Computed values

| formula | symmetry | case | method | result |
|---|---|---|---|---|
| Ti4SiBi2 | - | film, in (101) orientation,, about 9 Å thick (on the ordered crystal's own axes) | r2SCAN | DOS within ~0.2 eV of EF 1.068 states/eV per atom |
| cubic SrAuBi | F-43m | - | TM | DOS within ~0.4 eV of EF 0.154 states/eV per atom |
| monoclinic lithium orthoniobate | P2/c | - | DD-r2SCANH | calculated width of the largest electronic gap close to EF 6.833 eV; calculated E_LUMO − E_HOMO 6.833 eV |
| tetragonal SrY4In5(110) slab | P4/mmm | 10.6 Å film | rev-vdW-DF2 | DOS within ~0.2 eV of EF 0.741 states/eV per atom |